DFT results

r2SCAN+rVV10 predicts that RbSnBrF₂ (P2₁/m) has an energy spacing of the two uppermost valence bands of 0.00 eV.
r²SCAN gives SrZn₂As₂ (I4/mmm) an energy spacing of the two uppermost valence bands of 0.30 eV.
r2SCAN+rVV10 predicts that Rb2AgVSe4 (Fddd) has an energy spacing of the two uppermost valence bands of 0.00 eV.
r2SCAN+rVV10 predicts that C₃HAg₂N₃O₃ (C2/c) has an energy spacing of the two uppermost valence bands of 0.14 eV.
r2SCAN+rVV10 gives CdHfCl6 (P-31c) an energy spacing of the two uppermost valence bands of 0.00 eV.
r2SCAN+rVV10 predicts that C₉H₆FNO₂ (P2₁/c) has an energy spacing of the two uppermost valence bands of 0.00 eV.
r²SCAN predicts that TiP4O12 (C2/c) has an energy spacing of the two uppermost valence bands of 0.00 eV.
r2SCAN+rVV10 gives C₅H₇Cl₂N₅ (Pnma) an energy spacing of the two uppermost valence bands of 0.00 eV.